{"compound": "Tl2Cu2SnSe4", "space_group": "Fmm2", "method": "HISS", "calculated smallest direct gap [eV]": 1.199}
{"compound": "LaSc2Al3", "space_group": "P4/mmm", "system": "(110) facet, film 4.9 angstroms in thickness", "method": "mBEEF", "density of states within about 0.2 eV of the Fermi level [states/eV per atom]": 0.648}
{"compound": "Fr4Mg2SeS3", "space_group": "Cm", "method": "MS-PBEl", "mean electron effective mass [m_e]": 0.27}
{"compound": "CoCuAl4", "space_group": "P3m1", "method": "DFT-HSE06", "remark": "doubtful: the run may have ended in a false, metastable or unconverged electronic or spin state", "density of states within about 0.4 eV of the Fermi level [states/eV per atom]": 0.294, "spin polarisation near the Fermi level [%]": -6.00, "largest spin moment on one atom [μB]": 1.485}
{"compound": "CaRu2BGe2", "space_group": "P4/mmm", "system": "neutral Ca-on-Ru antisite defect, 24-atom supercell, referenced to the pure elements", "method": "PET-OMat-S (machine-learned potential)", "formation energy [eV]": 2.82}
{"compound": "MnCo2Sn", "space_group": "P4/mmm", "system": "Ge-on-Sn substitution, 12.5% Ge-doped", "method": "AM05", "density of states within about 0.4 eV of the Fermi level [states/eV per atom]": 0.583, "spin polarisation near the Fermi level [%]": 26.21, "net spin moment of the cell [μB]": 40.02, "largest spin moment on one atom [μB]": 3.155}
{"compound": "SnSiO4", "space_group": "Cmmm", "system": "Bi substituting for Si, 1 in 4", "method": "DFT-r2SCAN", "substitution energy [eV]": 6.37}
{"compound": "CsHg2TlSe4", "space_group": "I222", "method": "DFT-PBEsol", "onset of strong absorption (10 per μm) [eV]": 1.913, "refractive index at 193 nm": 1.715, "extinction coefficient at 193 nm": 1.534}
{"compound": "KCeSe4", "space_group": "P4/nbm", "system": "(100) facet, film 9.4 angstroms in thickness", "method": "EV93", "work function [eV]": 3.39}
{"compound": "Mg3V2O8", "space_group": "Cmce", "system": "Fe-on-Mg substitution (site 2 of 2), 1-in-6 replacement", "method": "DFT-r2SCAN", "net spin moment of the cell [μB]": 4, "largest spin moment on one atom [μB]": 3.496}
{"compound": "rhombohedral BiAlO3", "space_group": "R3c", "system": "Cr substituting for Bi, 1 in 8", "method": "DFT-PBEsol", "net spin moment of the cell [μB]": 3, "largest spin moment on one atom [μB]": 2.848}
{"compound": "Ti3AsSe3", "space_group": "P63/m", "system": "(0001) facet, film 7.0 angstroms in thickness", "method": "DFT-r2SCAN", "mean distance to the nearest neighbour [Å]": 2.457, "distance between the film's outermost nuclei [Å]": 6.166, "shortest distance between two atoms [Å]": 2.419}
{"compound": "Ba2In2O5", "space_group": "P4/mmm", "system": "Ge-on-In substitution, 25% Ge-doped", "method": "BLYP", "calculated gap between filled and empty levels [eV]": 0.000}
{"compound": "LaNiGe2", "space_group": "Pnma", "system": "(110) surface, 9.0 Å film", "method": "DFT-PBEsol", "work function [eV]": 3.77}
{"compound": "YCuMnTe3", "space_group": "Cmcm", "method": "rVV10", "lattice constant a [Å]": 4.142, "lattice constant b [Å]": 14.51, "lattice constant c [Å]": 11.33, "density [g/cm³]": 5.755, "mean distance to the nearest neighbour [Å]": 2.748, "mean spacing of the layers [Å]": 7.256}
{"compound": "Ba3SrNb2O9", "space_group": "P-3m1", "system": "Cl-on-O substitution (6-fold site), 1-in-18 replacement", "method": "DFT-r2SCAN", "remark": "doubtful: the moment doesn't fit the electron count, so bands are partly filled on this k-mesh", "net spin moment of the cell [μB]": 0.751, "largest spin moment on one atom [μB]": 0.127}